Q: What does PBEsol give for Zr$_{3}$VO$_{8}$ [Pm-3m] (under an applied pressure of 8 GPa)?
A: The density of states within about 0.4 eV of the Fermi level is 0.210 states/eV per atom, the spin polarisation near the Fermi level is 99.88 % and the largest spin moment on one atom is 0.901 μB.

Task: estimate the PBE result for TaWMo$_{2}$Se$_{8}$ [Cm] (remark: doubtful: it includes the strain energy of another functional's geometry).
Answer: energy of formation -0.64 eV/atom

Task: estimate the PBE result for GaB$_{4}$N$_{3}$Sb$_{2}$ [R3m] (remark: doubtful: it includes the strain energy of another functional's geometry).
Answer: energy of formation 0.47 eV/atom

Q: What does SevenNet-l3i5 (machine-learned potential) give for Fe$_{3}$SSe$_{2}$ [P-3m1]?
A: The shear modulus (Hill average) is 18.77 GPa, the Young's modulus (Hill average) is 52.30 GPa and the energy relative to the P-6m2 order is 2.774 meV/atom.

Task: estimate the PBE result for Mn$_{3}$IrGe [P2$_{1}$2$_{1}$2$_{1}$].
Answer: lattice constant a 6.522 Å, lattice constant b 6.563 Å and lattice constant c 6.603 Å

Task: estimate the PBE+SOC result for TiRu2Al [Fm-3m] (on the lattice of TiNi2Al).
Answer: computed band gap 0.00 eV

Q: What does PET-OMat-S (machine-learned potential) give for zinc blende AlP (-3% (110) biaxial strain, out-of-plane dimension fixed)?
A: The energy relative to the unstrained cell is 24.46 meV/atom and the mean in-plane stress, positive in tension is -6.631 GPa.

Q: What does PBE give for KBiSn$_{2}$O$_{6}$ [C2/m]?
A: The volume is 18.6 Å³/atom.